Simulation summary

| compound | case | functional | remark | initial-state gallium 1s core-electron binding energy minus its mean value in the film without defects [eV] | initial-state Ga 1s core-level binding energy shift relative to the same atom in the defect-free structure [eV] |
|---|---|---|---|---|---|
| low-density non-crystalline InGaZnO$_{4}$ (mass density 5.53 g/cm³) | Ga atom (bonded to 3 O and 1 H; to 4 O without the defect; 1.67 Å from the defect) at an O vacancy holding one H (charge +1; as H on metal; the missing O was bonded to 1 Ga and 2 Zn; nearest metals Ga at 1.7 Å, Zn at 2.0 Å, Ga at 3.0 Å, Zn at 3.1 Å and Ga at 3.7 Å) | DFT (r2SCAN) | not checked against measurements; a learned potential made the glass; without the cell's charged background, about 0.2 eV higher per unit of positive charge; with the core hole its sign may differ | 0.51 | 0.66 |
| non-crystalline Ga$_{2}$O$_{3}$ | Ga atom (bonded to 4 O and 1 H; to 4 O without the defect; 1.75 Å from the defect) at interstitial H (charge -1; as H on metal; nearest metals Ga at 1.7 Å, Ga at 1.8 Å, Ga at 2.6 Å, Ga at 3.2 Å and Ga at 3.4 Å) | DFT (r2SCAN) | not checked against measurements; a learned potential made the glass; usually not the lowest form at this charge; without the cell's charged background, about 0.2 eV higher per unit of positive charge; with the core hole its sign may differ | -0.47 | -0.14 |
| amorphous mixed oxide of indium, gallium and zinc in the atomic proportions 1:3:6 | Ga atom (bonded to 4 O; 3.19 Å from the defect) at an O vacancy holding one H (charge -1; as H on metal; the missing O was bonded to 1 In, 2 Ga and 1 Zn; nearest metals Ga at 1.7 Å, Ga at 1.7 Å, Zn at 1.9 Å, In at 2.6 Å and Ga at 3.2 Å) | DFT (r2SCAN) | not checked against measurements; a learned potential made the glass; metals trap two of the electrons, and in HSE06 such forms are almost never as stable as charge +1; without the cell's charged background, about 0.2 eV higher per unit of positive charge; with the core hole its sign may differ | 0.15 | -0.06 |
| amorphous mixed oxide of indium, gallium and zinc in the atomic proportions 1:3:2 | Ga atom (bonded to 4 O; 3.50 Å from the defect) at an O vacancy holding one H (charge +1; as H on metal; the missing O was bonded to 3 Ga; nearest metals Ga at 1.7 Å, Ga at 2.0 Å, Ga at 2.2 Å, Ga at 3.5 Å and Ga at 3.5 Å) | DFT (r2SCAN) | not checked against measurements; a learned potential made the glass; without the cell's charged background, about 0.2 eV higher per unit of positive charge; with the core hole its sign may differ | -0.14 | 0.23 |
| amorphous indium-gallium oxide (3:1 In:Ga) | Ga atom (neighbours O at 1.80, 1.85, 1.88 and 1.89 Å; nearest metal In at 2.96 Å; 2.99 Å from the defect) at an O vacancy (charge +2; the missing O was bonded to 2 In and 1 Ga; nearest metals In at 2.4 Å, In at 2.5 Å, Ga at 3.0 Å, In at 3.2 Å and Ga at 3.4 Å) | DFT (r2SCAN) | not checked against measurements; a learned potential made the glass; without the cell's charged background, about 0.2 eV higher per unit of positive charge; with the core hole its sign may differ | 0.15 | 0.52 |
| amorphous indium-gallium oxide (1:5 In:Ga) | Ga atom (bonded to 4 O; 3.18 Å from the defect) at interstitial H (charge -1; as H on metal; nearest metals Ga at 1.6 Å, In at 2.5 Å, Ga at 3.0 Å, Ga at 3.2 Å and Ga at 3.5 Å) | DFT (r2SCAN) | not checked against measurements; a learned potential made the glass; usually not the lowest form at this charge; without the cell's charged background, about 0.2 eV higher per unit of positive charge; with the core hole its sign may differ | -0.24 | -0.01 |
| amorphous mixed oxide of indium, gallium and zinc in the atomic proportions 1:2:1 | Ga atom (bonded to 4 O; 2.95 Å from the defect) at an O vacancy holding one H (charge -1; as H on metal; the missing O was bonded to 1 In, 1 Ga and 1 Zn; nearest metals Ga at 1.7 Å, In at 2.1 Å, Zn at 2.5 Å, Ga at 2.9 Å and Ga at 3.1 Å) | DFT (r2SCAN) | not checked against measurements; a learned potential made the glass; it may ionize in a larger cell; metals trap two of the electrons, and in HSE06 such forms are almost never as stable as charge +1; without the cell's charged background, about 0.2 eV higher per unit of positive charge; with the core hole its sign may differ | -0.08 | -0.15 |
| amorphous In-Ga-Zn oxide (In:Ga:Zn = 2:1:1) | Ga atom (bonded to 4 O; 3.44 Å from the defect) at interstitial H (charge -1; as H on metal; nearest metals In at 1.9 Å, In at 1.9 Å, In at 2.9 Å, Zn at 3.3 Å and Ga at 3.4 Å) | DFT (r2SCAN) | not checked against measurements; a learned potential made the glass; usually not the lowest form at this charge; without the cell's charged background, about 0.2 eV higher per unit of positive charge; with the core hole its sign may differ | -0.27 | 0.03 |
| amorphous indium-gallium oxide (1:1 In:Ga) | Ga atom (bonded to 4 O; 3.53 Å from the defect) at an O vacancy holding one H (charge -1; as H on metal; the missing O was bonded to 1 In and 2 Ga; nearest metals Ga at 1.9 Å, Ga at 2.1 Å, In at 2.2 Å, In at 3.5 Å and Ga at 3.7 Å) | DFT (r2SCAN) | not checked against measurements; a learned potential made the glass; metals trap two of the electrons, and in HSE06 such forms are almost never as stable as charge +1; without the cell's charged background, about 0.2 eV higher per unit of positive charge; with the core hole its sign may differ | -0.03 | -0.09 |